First-principles data

| formula | system | functional | remark | barrier height measured from the adsorbed state [eV] | TS energy relative to separated reactants [eV] | backward barrier from the adsorbed product state [eV] |
|---|---|---|---|---|---|---|
| α-cristobalite SiO2(101) with 4.9 single silanols per nm² | etch step (*O)3Si(OH) + HF(g) + H2O(g) → (*O)2SiF(OH) + *OH + H2O(g) (HF breaking the Si-O back bond, with H2O as the proton's relay), 1.63 nm² cell | ωB97M-V//r2SCAN+rVV10 | r2SCAN+rVV10 missed its lab check on barriers | 1.15 | -0.05 | 0.41 |